Calculated properties

AgCu4Ru2 (space group No. 160) by SevenNet-0 (machine-learned potential) (remark: without LO-TO splitting) => highest zone-center phonon 249 cm⁻¹
ordered Sn0.125Si0.875C (space group No. 160), -1% biaxial strain in the (0001) plane by r2SCAN => calculated band gap 0.85 eV